Task: estimate the LDA on r2SCAN geometries result for slip by 1/2[1-10] on the (111) plane in cubic GaAs (gallium arsenide) in F-43m (shuffle set, n = 10×10²⁰ cm⁻³) (remark: not checked against measurements).
Answer: unstable stacking fault energy (also relaxed sideways) 766 mJ/m²

Q: What does r2SCAN give for slip by 1/3[-12-10] on the (10-10) plane in hexagonal CdS (cadmium sulfide) in P63mc (interplanar spacing 2.40 Å at the slip plane) (remark: not checked against measurements)?
A: The unstable stacking fault energy (relaxed only along the normal) is 566 mJ/m², the fraction of the slip at the energy's maximum (relaxed only along the normal) is 0.5 and the greatest restoring stress (relaxed only along the normal) is 4.59 GPa.